Compound, Space group, Case, Method, Remark, Result
Sc2In3Ga3N8, Cm, "neutral missing N atom (v(N)) (site 6 of 8), 32-atom host supercell", r²SCAN+D3(BJ), doubtful, total magnetization of the cell 0.125 Bohr magnetons; max. atomic spin moment ms 0.010 Bohr magnetons
PtPdSi, P4/nmm, "Si-site In (In(Si)), substituted fraction x = 1/8", r²SCAN, -, "near-Fermi-level density of states (DOS, window half-width ≈ 0.4 eV) 0.148 states/eV per atom"
BaCaAu2As2, P-3m1, "(11-20)-oriented surface, 11.1-Å-thick slab", HSEsol+SOC, -, EA 3.6 eV
rhombohedral graphite (C), R-3m, -, HSE06, -, computed E_gap (HOMO-LUMO) 0.071 eV
ordered Zr0.75Ti0.25Te3, Cm, -, r²SCAN+D3(BJ), -, "near-Fermi-level density of states (DOS, window half-width ≈ 0.4 eV) 0.283 states/eV per atom; enthalpy of mixing ΔH_mix from the P21/m end members ZrTe3 and TiTe3 6.010 meV/atom"
Al2S3, Cmc2_1, -, optB88-vdW, -, mean atomic volume 20 Å³ per atom
Y3AuZn2Al2Ga, Amm2, -, r²SCAN, -, average bond length from Ga to its 12 closest atoms 3.044 angstrom
ScHfZr6, Amm2, "neutral Hf vacancy, 32-atom cell", SOGGA, -, "near-Fermi-level density of states (DOS, window half-width ≈ 0.4 eV) 1.146 states/eV per atom"
Cr, Im-3m, "(311)-oriented surface, 5.5-Å-thick slab", PBEsol, -, ⟨dNN⟩ 2.258 angstrom; separation of the film's two opposite outermost atomic planes 4.623 angstrom; minimum distance between any two atoms 2.130 angstrom
Y2NiAs2, P6_3/mmc, "(11-20)-oriented surface, 4.0-Å-thick slab", HSE03, -, ionization energy 4.4 eV
NiSe2, I4_1/amd, -, SOGGA, -, computed band-gap energy 0.0 eV
MgIn2Se4, I-42m, -, HSE12, -, computed smallest valence-to-conduction band gap at the same k-point 2.304 eV
Ag2AsS3, Imm2, "(010)-oriented surface, 11.4-Å-thick slab", r²SCAN+D3(BJ)-ATM, -, E_vac − EF 5.7 eV
Ag2TeS3, Cc, "(010) surface, 11.4 Å film", PBEsol+D3, doubtful: it includes the strain energy of another functional's geometry, surface formation energy 0.5 J/m^2
AgGeSiP3, Cm, "Ge-site Fe (Fe(Ge)), x_Fe = 16.7%", PBEsol+DMFT, -, maximum dynamically screened moment of a d shell in the paramagnetic state 0.932 Bohr magnetons; largest instantaneous d-shell magnetic moment 1.788 Bohr magnetons
TiSe2, Fd-3m, "(001)-oriented surface, 5.0-Å-thick slab", r²SCAN, -, ionization energy 5.8 eV